Calculated properties

At the r2SCAN + T-matrix and Boltzmann transport level, S on a lattice site in diamond (C) (1 × 10²⁰ cm⁻³ defects in the +1 charge state, 1 unpaired electron each, excluding scattering by free carriers) (remark: this method missed its lab check on dopants that give free carriers; leaves out scattering by the defect's spin or reorientation) shows a mean phonon-defect scattering rate at 4 THz (mass perturbation only) of 0.13 ns⁻¹, a mean phonon-defect scattering rate at 6 THz (mass perturbation only) of 0.80 ns⁻¹, a mean phonon-defect scattering rate at 8 THz (mass perturbation only) of 3.3 ns⁻¹, a mean phonon-defect scattering rate at 12 THz (mass perturbation only) of 47 ns⁻¹, a mean phonon-defect scattering rate at 16 THz (mass perturbation only) of 130 ns⁻¹ and a mean phonon-defect scattering rate at 24 THz (mass perturbation only) of 64 ns⁻¹.
According to r2SCAN ΔSCF on r2SCAN+rVV10 geometries, an Al atom (bonded to H and 2 C, and to O of the surface) of intact adsorbed AlHMe2 on (101)-oriented α-cristobalite SiO2 with a single-silanol surface concentration of 4.9 × 10¹⁴ cm⁻² (adsorbed at an areal density of 0.61/nm²) (remark: its lab check passed, but had no case like this; its calibration, in a metal, may not carry over) has an Al 2p3/2 binding energy (referenced to the vacuum level of the adsorbate-free surface, calibrated to one measured line) of 78.68 eV.
According to HSE06 + transition-state theory with r2SCAN prefactors, an O vacancy in amorphous In-Ga oxide (In:Ga = 1:1) (180-atom sample no. 3) (remark: a learned potential made the glass; not checked against measurements; the highest saddle's energy is only estimated; corrected for the glass's own relaxation) has an activation energy E_a for diffusion of the defect with charge +2 between 100 and 400 °C of 1.68 eV and a base-10 logarithm of the diffusivity prefactor D_0 in cm²/s in the +2 charge state, 100–400 °C of -1.8.
According to harmonic transition-state theory on RPBE//rev-vdW-DF2, the reaction Al(N(CH3)2)3* → Al(N(CH3)2)2* + N(CH3)2* on Al/Rh-terminated RhAl(110) precovered with 12.4 F per nm² (cell cross-section 1.77 nm^2) (remark: the surface itself rearranges; the layer rearranges into a higher form than its reference, and a lower one may exist; an adsorbed state may be short-lived; the layer has a lower arrangement that the search missed; the layer rearranges into a lower form than its reference; may include a further rebuilding of the surface; may be too fast, as any rise to the separated fragments isn't counted) has a 200 °C forward rate constant, log10(k/s⁻¹) of 10.2, a 300 °C forward rate constant, log10(k/s⁻¹) of 10.6 and a 400 °C forward rate constant, log10(k/s⁻¹) of 10.8.
At the ωB97M-V//ωB97X-D3(BJ) level, the gas-phase dissociative ionization e⁻ + SbH2(SiMe3) → SbH(SiMe3)⁺ (rearranged) + H + 2 e⁻ (remark: not checked against measurements) shows a thermodynamic energy threshold E_thr at 0 K of 10.30 eV.
According to r2SCAN, an ordered substitutional alloy with Cd occupying 1/8 of the Al sites in AlN (P6_3mc) (wurtzite, charge-neutral Al7CdN8 supercell, space group P3m1, uniaxial tension along [0001], other stress components relaxed) has an elastic strain energy per atom under a tensile strain of 1% of 0.9 meV/atom, an elastic strain energy per atom under a tensile strain of 2.5% of 5.6 meV/atom, an elastic strain energy per atom under a tensile strain of 5% of 23.1 meV/atom, an elastic strain energy per atom under a tensile strain of 7.5% of 53.7 meV/atom, an elastic strain energy per atom under a tensile strain of 10% of 96.3 meV/atom and an elastic strain energy per atom under a tensile strain of 12.5% of 148.2 meV/atom.
At the DD-RSH-CAM level, Pt on the Cu site in cuprite Cu2O (remark: this charge state isn't settled) shows a r_min(Pt–O), charge state q = 0 of 2.02 angstrom, a platinum displacement from the lattice site in the 0 charge state of 0.00 angstrom, a r_min(Pt–O), charge state q = -1 of 2.02 angstrom and a platinum displacement from the lattice site in the -1 charge state of 0.00 angstrom.
According to HSE06, N on O's site in a stack of amorphous Al2O3 between W(110) electrodes with 6.2 more O per nm² (1.2 Å from the electrode's outer plane at interface 1, at a site bonded to 1 Al + 3 W, 8.8×10¹³ per cm²) (remark: one site in one model; only its sign was checked against measurements) has an electron injection barrier shift (positive = EWF increase) of 0.11 eV.
According to RPBE//rev-vdW-DF2, AlH2(Me-amd) adsorbed on Ni(111) (Me-amd: N,N'-dimethylacetamidinate) (remark: the same calculation in rev-vdW-DF2 missed its lab check; some starts fell apart, so it may be short-lived) has an adsorption energy E_ads (negative = bound) of -0.70 eV and a formation energy (reference phases: Al(s), CH4(g), NH3(g), H2(g)) of 4.29 eV.
At the r2SCAN-D4//ωB97X-D3(BJ) level, electron-impact ion-pair formation from gas-phase SiF2BrI giving SiF2Br⁺ and I⁻ (remark: not checked against measurements) shows a thermodynamic energy threshold E_thr at 0 K of 8.67 eV.
According to scalar-relativistic ωB97M-V, an isolated neutral F–Ar atom pair (state: lowest found, energy reference: free atoms) (remark: not checked against measurements) has an energy relative to the separated atoms at R = 0.1 Å of 11922.5 eV, an energy relative to the separated atoms at R = 0.125 Å of 8370.2 eV, an energy relative to the separated atoms at R = 0.15 Å of 6174.5 eV, an energy relative to the separated atoms at R = 0.2 Å of 3643.3 eV, an energy relative to the separated atoms at R = 0.25 Å of 2292.5 eV and an energy relative to the separated atoms at R = 0.3 Å of 1522.2 eV.
At the r2SCAN level, an O atom (bonded to 1 In, 1 Ga and 1 Zn; 3.26 Å from the defect) at interstitial H (charge -1; as H on metal; nearest metals Zn at 1.8 Å, Zn at 2.0 Å, Ga at 2.0 Å, Ga at 2.8 Å and Zn at 3.1 Å) in amorphous InGaZnO4 (cooled at 3 K/ps) (remark: not checked against measurements; a learned potential made the glass; usually not the lowest form at this charge; without the cell's charged background, about 0.2 eV higher per unit of positive charge; with the core hole its sign may differ) shows an initial-state oxygen 1s core-electron binding energy minus its mean value in the film without defects of 0.05 eV and an O 1s binding energy shift in the initial-state approximation, relative to the same atom without the defect of -0.01 eV.
According to harmonic transition-state theory on RPBE//rev-vdW-DF2, AlH(CH3)2Cl(ads) → AlH(CH3)Cl(ads) + CH3(ads) on Al3Ta(110) with Al termination has a 200 °C forward rate constant, log10(k/s⁻¹) of 1.7, a 300 °C forward rate constant, log10(k/s⁻¹) of 3.3, a 400 °C forward rate constant, log10(k/s⁻¹) of 4.5 and a log₁₀(k_−1/s⁻¹), reverse step, per site with θ = 1 for each reacting adsorbate, T = 300 °C of 1.4.
According to ωB97M-V//ωB97X-D3(BJ), electron-impact ion-pair formation from gas-phase SiOF(OH) giving SiO(OH)⁺ and F⁻ (remark: not checked against measurements) has a thermodynamic energy threshold E_thr at 0 K of 12.07 eV.
According to RPBE//rev-vdW-DF2, Ti(CH3)(NH3)Cl3(ads) → Ti(CH3)Cl3(ads) + NH3(ads) on mixed-terminated (N/Ti) TiN(100) (remark: this method puts whole depositions too far uphill) has a ΔE_r (each adsorbed species calculated separately) of 0.07 eV.
At the dielectric-dependent range-separated hybrid r2SCAN level, Mo substituting for Se in free-standing monolayer 2H-MoSe2 shows a charge state with the lowest formation energy at midgap E_F of 0.00 e, a most positive thermodynamically stable charge of 1 e and a lowest accessible stable charge state q of -1 e.